Computed values

BiZr (P2_13), neutral Zr interstitial (Zr_i), 32-atom cell, Zr-rich
functional: SevenNet-l3i5 (machine-learned potential)
formation energy: 2.77 eV

MgGa2SiN4 (I-42m), In substituting for Ga, 1 in 10
functional: DFT-r2SCAN
substitution energy: 1.40 eV

Ga3Sc5 (C2/m), In substitutional on Ga (In_Ga) (site 2 of 2), 1 in 12
functional: DFT-PBEsol
density of states within about 0.4 eV of the Fermi level: 1.000 states/eV per atom

lithium niobate-type magnesium titanium trioxide, Ga substitutional on Ti (Ga_Ti), 1 in 8
functional: DFT-HSE06
calculated widest gap near the Fermi level: 4.416 eV
calculated gap between filled and empty levels: 0.000 eV
net spin moment of the cell: 1 μB
largest spin moment on one atom: 0.226 μB
observed: undoped MgTiO3 (R-3): band gap 3.7 eV (298 K)

NiZr2S4 (Cm), neutral antisite Ni on the S sublattice (Ni_S) (site 2 of 4), 35-atom cell, from the pure elements
functional: WC
remark: doubtful: it includes the strain energy of another functional's geometry
formation energy: 4.21 eV

Mg2RaS3 (Immm), (010)-oriented surface, 13.0 Å film
functional: r²SCAN+D4
electron affinity: 2.40 eV

orthorhombic barium silicide (Pnma), Ag substitutional on Si (Ag_Si) (site 2 of 3), 1 in 16
functional: DFT-r2SCAN
calculated gap between filled and empty levels: 0.000 eV
calculated widest gap near the Fermi level: 0.205 eV
observed: undoped BaSi2 (orthorhombic BaSi2 type, Pnma): band gap 1.3 eV (300 K, indirect)

HfSeTe (P-3m1)
functional: DFT (LDA)
calculated band gap: 0.00 eV